Computed values

[GGA-PBEsol] (0001) surface of β-Si3N4 bearing 6.0 NH2 and 6.0 NH per square nanometer, band of the N-H stretch of NH bonded to two Si (one mode per cell) at the reacting site after the step N-H* + HfCl4 → N-HfCl3* + HCl, slab model with a cell area of 1.5 nm² (remark: such values missed their lab check in r2SCAN+rVV10; the product may have lower forms): harmonic wavenumber = 3411 cm-1